Simulation summary

Vacancy-assisted Os migration in TiB2 (P6/mmm) (Ti-site species + V_Ti pair, chemical-potential range cut off by elemental precipitation or spontaneous vacancies, stability against other compounds not imposed) was studied in DFT (r2SCAN) (remark: this method missed its lab check; may not be converged with the cell's size; diffusion in real samples may be far faster), where its E_a for diffusion, equilibrium c_v, Ti-rich equals 10.15 eV and its E_a for diffusion, equilibrium c_v, B-rich equals 6.79 eV.

B diffusion along the Σ3 (112)[1-10] symmetric tilt grain boundary in fcc Rh was studied in DFT (PBEsol) (remark: the same calculation in r2SCAN missed its lab check), where its segregation energy, E_seg, with respect to the most stable bulk site in Rh (negative for attraction) equals -1.25 eV.

An O atom (bonded to 3 Ga and 1 Zn; 3.32 Å from the defect) at interstitial H (charge +1; as a hydroxyl; nearest metals Ga at 2.4 Å, Zn at 2.6 Å, Ga at 2.7 Å, Zn at 2.9 Å and Ga at 3.1 Å) in amorphous Ga-Zn oxide (Ga:Zn = 1:1) was studied in HSE06 on r2SCAN geometries (remark: such values missed their lab check; a learned potential made the glass), where its ¹⁷O NMR quadrupolar coupling parameter C_Q equals 3.91 MHz.

Within r2SCAN+rVV10//rev-vdW-DF2, the overall reaction HfF4(g) + 3 SiH3CH3(g) = HfSi(s) + 2 SiF2(g) + 3 H2(g) + 3 CH4(g) (remark: this method missed its lab check, putting depositions too far uphill) is found to have an electronic energy change of the reaction, ΔE of 2.18 eV, a thermodynamic driving force as ΔG of reaction at 200 °C, each gas at 1 bar of 0.00 eV, a thermodynamic driving force as ΔG of reaction at 300 °C, each gas at 1 bar of -0.45 eV and a thermodynamic driving force as ΔG of reaction at 400 °C, each gas at 1 bar of -0.89 eV.

the gas-phase reaction Cr(CO)5(NCMe) → Cr(CO)5 + MeCN (NCMe: acetonitrile) was studied in a collision-limit estimate on ωB97M(2)//PBE0-D3(BJ) (remark: not checked against measurements), where its common logarithm of an upper bound on the high-pressure-limit rate constant in s⁻¹ at 200 °C equals 2.2, its common logarithm of an upper bound on the high-pressure-limit rate constant in s⁻¹ at 300 °C equals 5.0 and its common logarithm of an upper bound on the high-pressure-limit rate constant in s⁻¹ at 400 °C equals 6.9.

Cl on C's site next to N on C's site in 4H-SiC (P63mc) (4H polytype, charge -1, spin 1/2, on the hexagonal site of C and the hexagonal site of C, about C1 symmetry, nucleus: Si with 4 C at 1.88 to 1.89 Å, 2.68 Å from the atom with the most spin) was studied in hybrid DFT (HSE06) (remark: rough, as it's sensitive to the k-mesh; the isotropic part lacks core polarization), where its isotropic hyperfine interaction with the ²⁹Si nucleus equals -29.8 MHz and its anisotropic ²⁹Si hyperfine constant b (A∥ = a + 2b) equals -1.44 MHz.

An In atom (with a share of the trapped electrons; neighbours O at 2.14, 2.19, 2.24 and 2.38 Å; nearest metal Zn at 2.84 Å; 1.81 Å from the defect) at an O vacancy holding one H (charge -1; as H on metal; the missing O was bonded to 2 In and 2 Zn; nearest metals Zn at 1.8 Å, In at 1.8 Å, Zn at 2.3 Å, In at 2.3 Å and Zn at 3.3 Å) in a-InZnO (In:Zn = 2:1) was studied in DFT (r2SCAN) (remark: not checked against measurements; a learned potential made the glass; the structure isn't a minimum in HSE06; it may ionize in a larger cell; metals trap two of the electrons, and in HSE06 such forms are almost never as stable as charge +1; without the cell's charged background, about 0.2 eV higher per unit of positive charge; with the core hole its sign may differ), where its initial-state contribution to the In 1s binding energy shift from the average over In atoms in the defect-free film equals 0.21 eV and its initial-state indium 1s core-electron binding energy minus that of the same atom without the defect equals 0.03 eV.

An O atom (bonded to 1 In and 3 Zn; 3.10 Å from the defect) at an O vacancy holding two H (charge +2; as one H on metal and a hydroxyl; the missing O was bonded to 2 In and 1 Zn; nearest metals Zn at 1.9 Å, In at 2.0 Å, In at 2.0 Å, In at 3.2 Å and Zn at 3.9 Å) in a-InZnO (In:Zn = 1:2) was studied in DFT (r2SCAN) (remark: such values missed their lab check; a learned potential made the glass), where its ¹⁷O NMR quadrupolar coupling parameter C_Q equals 2.65 MHz and its quadrupolar asymmetry equals 0.63.

Within r2SCAN ΔSCF on r2SCAN+rVV10 geometries, an Al atom (in C4H10Al; bonded to 2 C, and to 2 O of the surface) of the adsorbed product of the step O-H* + AlEt3 → O-AlEt2* + C2H6 on hydroxylated m-ZrO2(001) at a bridging OH coverage of 7.5 nm⁻² (0.93 nm⁻² coverage) (remark: not checked against measurements; the product may have lower forms) is found to have an aluminum 2p3/2 binding energy minus that of aluminum bonded to 3 carbon atoms in gaseous AlEt3 of -1.57 eV, an initial-state part of the Al 2p3/2 shift (relative to Al bonded to 3 C in gaseous AlEt3) of -0.37 eV and a final-state (screening) part of the Al 2p3/2 shift (relative to Al bonded to 3 C in gaseous AlEt3) of -1.20 eV.

An O atom (bonded to 1 In and 2 Ga; 2.59 Å from the defect) at interstitial H (charge -1; as H on metal; nearest metals Ga at 1.6 Å, Ga at 1.8 Å, Ga at 2.8 Å, In at 3.0 Å and Ga at 3.2 Å) in amorphous In-Ga-Zn oxide (In:Ga:Zn = 1:2:1) was studied in DFT (r2SCAN) (remark: not checked against measurements; a learned potential made the glass; usually not the lowest form at this charge; without the cell's charged background, about 0.2 eV higher per unit of positive charge; with the core hole its sign may differ), where its initial-state contribution to the O 1s binding energy shift from the average over O atoms in the defect-free film equals -0.01 eV and its initial-state oxygen 1s core-electron binding energy minus that of the same atom without the defect equals -0.05 eV.

Within LAK with a full core hole on r2SCAN geometries, an O atom (neighbours Zn at 2.04 Å (which has 4 O), Zn at 2.05 Å (4 O), Zn at 2.07 Å (4 O), In at 2.07 Å (4 O); 2.31 Å from the defect) at an O vacancy (charge +2; the missing O was bonded to 2 In and 2 Zn; nearest metals In at 2.1 Å, In at 2.2 Å, Zn at 2.4 Å, Zn at 2.7 Å and Zn at 3.3 Å) in amorphous In-Zn oxide (In:Zn = 1:1) (1 eV broadening, energy scale calibrated to ZnO's measured peak) (remark: not checked against measurements; a learned potential made the glass) is found to have an O K-edge XAS peak cross-section (1st of 3 peaks) of 0.99 Mb, an oxygen K-edge photoabsorption cross section at peak 2 of 3 of 0.64 Mb and a σ_peak (O K-edge XAS, peak 3 of 3) of 0.40 Mb.

polar orthorhombic (Pca21) HfO2 with Gd on 12.5% of the cation sites and F on 6.25% of the anion sites (σ = 0, Hf28Gd4O60F4 SQS (one configuration), monodomain, direction 1 = longest axis, direction 3 = +P defined from the fluorite structure) was studied in DFT (PBEsol) (remark: not checked against measurements), where its piezoelectric strain constant d33 equals -2.1 pm/V, its piezoelectric strain constant d31 equals -1.5 pm/V, its piezoelectric strain constant d32 equals -1.7 pm/V, its piezoelectric strain constant d15 equals -1.6 pm/V, its piezoelectric strain constant d24 equals 8.4 pm/V and its d33,f (clamped film, along c) equals -3.18 pm/V.

Within RPBE//rev-vdW-DF2, (CH3)2NNH2/Ru(0001) precovered with p-cymene at a density of 0.6 nm⁻² (1.59 nm² cell, cymene: p-cymene) (remark: the same calculation in rev-vdW-DF2 missed its lab check on clean surfaces) is found to have an adsorption energy (negative values indicate binding) of -0.18 eV.

Within DFT (r2SCAN), an Zr atom occupying an W site in amorphous Ni55W45 (mean across local environments, one per site) (remark: not checked against measurements; a learned potential made the glass; only 1 site gave a value) is found to have a formation energy of the substitutional atom, bulk Zr and W references of -0.69 eV.

F on O's site next to a vacancy of O in cubic Sc2O3 (Ia-3) (charge -1, atom: O with 4 Sc at 2.03 to 2.12 Å, 4.6 Å from the defect) was studied in r2SCAN ΔSCF (remark: such values missed their lab check), where its O 1s core-level shift (CLS) referenced to the ideal bulk crystal equals -0.46 eV, its initial-state component of the oxygen 1s XPS chemical shift, referenced to the defect-free host equals -0.35 eV and its final-state contribution to the O 1s core-level shift relative to the perfect crystal equals -0.11 eV.

The etch step (*O)2SiF2 + F(g) → (*O)SiF3 + *O• (F• breaking the Si-O back bond, from the Si side) on amorphous SiO2 film surface carrying 4.1 fluorine atoms per nm² (initial Si site coordination: 2 F at 1.56/1.58 Å + 2 O at 1.60/1.61 Å, A_cell = 1.45 nm²) was studied in HSE06-D3(BJ)//r2SCAN+rVV10 with a ωB97M-V cluster correction (remark: not checked against measurements; one patch of a glass that a learned potential made; one site of one small amorphous model; the surface is metastable, as it has a lower form), where its pre-reaction adsorption energy, negative for a bound state equals -0.11 eV and its energy of the product relative to the separated reactants equals -0.35 eV.

An O atom (bonded to 3 In and 1 Ga; 3.48 Å from the defect) at an O vacancy (charge 0; the missing O was bonded to 1 In and 2 Ga; nearest metals Ga at 1.7 Å, Ga at 2.0 Å, In at 2.4 Å, In at 2.9 Å and Ga at 3.7 Å) in a-InGaO (In:Ga = 2:1) was studied in DFT (r2SCAN) (remark: not checked against measurements; a learned potential made the glass; it may ionize in a larger cell; with the core hole its sign may differ), where its initial-state contribution to the O 1s binding energy shift from the average over O atoms in the defect-free film equals 0.30 eV and its initial-state oxygen 1s core-electron binding energy minus that of the same atom without the defect equals -0.09 eV.

Within RPBE//r2SCAN+rVV10, the reaction H(surface) + 1/2 Cl2(g) → Cl(surface) + 1/2 H2(g) on diamond(111), with one H on each top C atom, after replacing 13.7 H per nm² by Cl (0.88 nm² cell) (remark: r2SCAN+rVV10 missed its lab check on metals; this coverage is unstable against its neighbours, or a lower structure was missed) is found to have a mean energy of reaction for building up this coverage from zero of 1.59 eV.

Within ωB97M-V//ωB97X-D3(BJ), the gas-phase dissociation SeMe(OtBu)⁻ → Se(OtBu) + CH3⁻ (remark: not checked against measurements) is found to have an E_diss at 0 K of 2.80 eV.

Within r2SCAN+rVV10, SiMe3(NMe2) adsorbed on bare TaC(100) (coverage 0.78 per nm², intact) is found to have an E_def(surface) of 0.13 eV, an E(adsorbate in adsorbed geometry) − E(relaxed free adsorbate) of 0.37 eV, an interaction energy of the deformed adsorbate and surface of -1.82 eV and a nonlocal correlation contribution to the adsorption energy (dispersion) of -0.72 eV.

Within PBEsol on r2SCAN geometries, vacancy-assisted Cd migration in Os (P63/mmc) (replacing osmium, with an osmium-site vacancy as its partner) (remark: the same calculation in r2SCAN missed its lab check on differences between solutes) is found to have an E_a for diffusion, equilibrium c_v of 6.07 eV and a Q at fixed vacancy concentration of 2.59 eV.

inward migration of Cl at the Si-terminated t-MoSi2(112) surface (1.2 × 10¹⁴ Cl atoms/cm², from the preferred adsorption site to the preferred site up to 2.15 Å below the surface) was studied in BEEF-vdW + harmonic transition-state theory on rescaled rev-vdW-DF2 geometries and vibrations (remark: not checked against measurements; a lower route may have been missed; rough, as the saddle is mainly a motion of other atoms; the saddle leads to a state with a displaced host atom), where its rate constant at 200 °C expressed as log₁₀(k/s⁻¹) equals -81.7, its rate constant at 300 °C expressed as log₁₀(k/s⁻¹) equals -65.4 and its rate constant at 400 °C expressed as log₁₀(k/s⁻¹) equals -54.0.

An O atom (bonded to 3 In; 1.47 Å from the defect) at interstitial H (charge +1; as a hydroxyl; nearest metals In at 2.6 Å, In at 2.7 Å, Ga at 2.7 Å, In at 2.8 Å and In at 3.0 Å) in amorphous multicomponent oxide with In, Ga and Zn cations in a mole ratio of 2:1:2 was studied in LAK on r2SCAN geometries (remark: such values missed their lab check; a learned potential made the glass), where its ¹⁷O NMR quadrupolar coupling parameter C_Q equals 2.40 MHz.

Within DFT (r2SCAN), a substitutional Mo impurity at the W site neighboring a vacant S site (Mo_W–Va_S) in 2H-WS2 (P63/mmc) (2H polytype, at the measured lattice, charge 0, atom: Mo with 5 S at 2.37 to 2.40 Å and 2 W at 3.03 Å, part of the defect) is found to have a Mo Bader charge q (ground state) of 1.08 e.

A Zn atom (bonded to 5 O at 1.98 to 2.16 Å) in amorphous Ga-Zn oxide (Ga:Zn = 1:5) (defect-free, quenched sample 5) was studied in DFT (r2SCAN) (remark: such values missed their lab check; a learned potential made the glass), where its ⁶⁷Zn quadrupolar coupling constant C_Q equals 28.3 MHz and its quadrupolar asymmetry equals 0.03.

A C atom (in a molecule with no bond to the surface; bonded to 3 H and C; one of 6 alike) of intact adsorbed 2,2,6,6-tetramethyl-3,5-heptanedione (enol) on β-Si3N4(0001) surface with 6.0 NH2 and 6.0 NH groups per nm² (0.67 nm⁻² coverage) was studied in PBEsol ΔSCF on r2SCAN+rVV10 geometries (remark: not checked against measurements), where its core-level C 1s binding-energy shift (relative to C bonded to 3 H and C in gaseous Hthd, a mean over 6 such atoms) equals -1.22 eV.

Br-doped HfS2 (P3̅m1), 1.04% Br_S, 3.1×10²⁰ cm⁻³ (layered bulk crystal, periodic neutral dopants, pristine r2SCAN+rVV10 cell, no SOC) was studied in LAK on r2SCAN+rVV10 geometries (remark: not checked against measurements), where its Fermi energy above the conduction band edge for jellium doping of the pure host to the same electron density equals 0.072 eV.

A substitutional Al impurity at the Si site neighboring a substitutional N impurity at the O site (Al_Si–N_O) in hafnon (HfSiO4) (charge +3, spin 1/2, about C1 symmetry, nucleus: Si with 4 O at 1.62 to 1.64 Å, 3.02 Å from the atom with the most spin) was studied in DD-PBE0 on HSE06 geometries, where its spin-up minus spin-down electron count in the atom's Voronoi cell equals 0.001 electrons.

Within r2SCAN+rVV10, monoclinic (P21/c) HfO2 with Be on 3.12% of the cation sites and compensating vacancies on 1.56% of the O sites (clamped to the polar phase's (111) plane at -2% biaxial strain, in its own lowest orientation, one quasi-random Hf31BeO63 cell) (remark: the monoclinic phase is strongly distorted) is found to have a density of 10.003 g/cm3 and an effective polar phonon wavenumber of 311 cm⁻¹.

Within PBEsol ΔSCF on r2SCAN+rVV10 geometries, a surface Al atom (bonded to 3 O, and to F of the adsorbate; 0.3 Å above the adsorbate-free surface's top heavy atom; Al-O 1.71 to 1.74 Å, Al-adsorbate F 1.78 Å) beside intact adsorbed SF4 on bare α-Al2O3 (0001) substrate (0.73 nm⁻² coverage) (remark: its lab check passed, but had no case like this; partly dissociated, with a bond stretched by over 18%; its calibration, in a metal, may not carry over; at best metastable, as a reacted form is lower) is found to have a BE(Al 2p3/2) relative to E_vac of the surface prior to adsorption (single-line experimental calibration) of 78.53 eV.

A substitutional Co impurity at the Hf site (Co_Hf) in HfZrO4 (Pc) (polar orthorhombic phase, Hf and Zr in alternate (001) planes, charge -3, spin 1, about C1 symmetry, nucleus: Co with 3 O at 2.02 to 2.09 Å, part of the defect and with the most spin) was studied in DD-PBE0 on HSE06 geometries, where its spin-up minus spin-down electron count in the atom's Voronoi cell equals 2.032 electrons.

Within DFT (r2SCAN), interstitial Fe (Fe_i) in wurtzite ZnO (net charge: +3, number of unpaired electrons: 5) is found to have a d(Fe–Zn) to the closest Zn atom of 2.60 Å and a bond-stretching force constant k between Fe and its nearest Zn neighbor of 4.3 eV/Å².